Calculations on CH2C(O)CHCCHCH* → CH2C(O)CHCCHC* + H* on Rh(111) with harmonic transition-state theory on rev-vdW-DF2 (remark: this method missed its lab check on barriers) yield a log10 k_fwd (s⁻¹) at 200 °C of 8.6, a log10 k_fwd (s⁻¹) at 300 °C of 9.3, a log10 k_fwd (s⁻¹) at 400 °C of 9.9 and a 300 °C reverse rate constant per site at unit coverages, log10(k/s⁻¹) of 8.8.
With harmonic transition-state theory on rev-vdW-DF2, we obtain for the reaction NH3* → NH2* + H* on Ru(0001) precovered with 1.9 chd per nm² (1.59 nm² cell, chd: 1,3-cyclohexadiene) (remark: this method missed its lab check on clean surfaces' barriers; any barrier to entering the layer is left out) a log10 of the reactive uptake coefficient at 300 °C, excluding site blocking by the layer of -3.4.
With rev-vdW-DF2, we obtain for cyclo[CH2CH2CHCHCH] in the adsorbed state on the (210) facet of HfSi terminated by silicon (Miller indices for b < c < a) (remark: this method missed its lab check) a formation energy relative to CH4(g) and H2(g) of 4.58 eV.
Calculations on a Ru-on-Al substitution in sapphire (Al2O3) (N↑ − N↓ equivalent to 1 μB at q = -4 and 0 μB at q = -5) with HISS (remark: one charge is never the lowest (negative U); an unsure charge correction) yield a mass-weighted lattice relaxation ΔQ between the -4 and -5 charge states of 1.96 amu^½ Å and a peak atomic displacement for the -4/-5 charge-state pair of 0.21 Å.
Calculations on the O vacancy in baddeleyite-type HfO2 (O sublattice position coordinated by 4 Hf atoms, mean separation 2.20 Å, total spin magnetization 0 μB (charge state 0), 1 μB (charge state -1)) with r2SCAN meta-GGA (remark: from an extrapolated curve; such values missed their lab check) yield a reorganization energy in charge state -1, from the optimized geometry of charge state 0 of 0.63 eV and an electron–phonon coupling strength (Huang–Rhys factor) in charge state -1, from the geometry of charge state 0 of 17.
Calculations on the reaction [C5HF6O2]* + Mo(CO)6 → [C5HF6O2]Mo(CO)5* + CO at a full inhibitor layer of hexafluoroacetylacetone (enol) (bound by Hhfac → C5HO2F6* + ½ H2; 2.6 per nm²) on clean molybdenum (110) surface (1.54 nm² slab cell, gas phase at 10 Pa) with transition-state theory on rev-vdW-DF2//r²SCAN+rVV10 (remark: not checked against measurements; a higher saddle may lie on the way; an unconfirmed saddle; with estimated vibrations) yield a log10(k/s⁻¹) from the adsorbed state at 250 °C of -22.2.
Calculations on Al12Re (Im-3) (relaxed using the r2SCAN functional) with PBEsol + Boltzmann transport with a constant mean free path (remark: the same calculation in r2SCAN missed its lab check) yield a n_H(295 K) from the magnitude of the mean Hall coefficient of 0.730 ×10²² cm⁻³ and a Hall-effect mobility at 295 K per nm of carrier mean free path of 3.70 cm2/V·s.
With r²SCAN+rVV10, we obtain for the reaction O-H* + SiH2I2 → O-SiHI2* + H2 (first ligand exchange) on amorphous SiO2 with 4.1 OH per nm² (1.45 nm² cell) (remark: one patch of a glass that a learned potential made) a H-H distance at the transition state (a bond that the reaction forms) of 1.14 Å, a TS bond length of the new Si-O bond of 1.74 Å, a TS bond length of the new H-O bond of 1.07 Å, a O-H distance at the transition state (a bond that the reaction breaks, shorter of two) of 1.11 Å, a O-H distance at the transition state (a bond that the reaction breaks, longer of two) of 1.41 Å and a TS bond length of the scissile Si-H bond of 1.60 Å.
With r2SCAN meta-GGA, we obtain for an In atom (bonded to 6 O; 3.04 Å from the defect) at interstitial H (charge +1; as a hydroxyl; nearest metals Zn at 2.3 Å, In at 2.6 Å, In at 2.7 Å, In at 2.8 Å and In at 2.8 Å) in a-In-Zn-O (cation ratio In:Zn = 2:1) (remark: not checked against measurements; a learned potential made the glass; without the cell's charged background, about 0.2 eV higher per unit of positive charge; with the core hole its sign may differ) an initial-state indium 1s core-electron binding energy minus its mean value in the film without defects of 0.02 eV and an initial-state indium 1s core-electron binding energy minus that of the same atom without the defect of 0.10 eV.
With r²SCAN-D4//ωB97X-D3(BJ), we obtain for the formation of the WO2⁺/I⁻ ion pair in electron collisions with free WO2I molecules (remark: not checked against measurements) a thermochemical threshold E_th(0 K) of 9.26 eV.
Calculations on a Si-on-Al substitution in AlAs4In3 (P-43m) (ordered structure, atoms exchanged with the bulk elements) with HSE06 hybrid DFT (remark: not checked against measurements) yield a formation energy with the Fermi level at midgap of 1.10 eV, a stable charge state q at midgap E_F of 1 e and a ΔE_f(q = +1) with the Fermi energy at the VBM of 0.58 eV.
With PBE0-D3(BJ), we obtain for gaseous ZrCl2 (remark: a ground state's spin is unsure) a d(Zr-Cl), centre to ligand of 2.345 Å, an IAO charge on the central Zr of 0.81 e and a net atomic charge of the central zirconium atom by Bader partitioning of 1.37 e.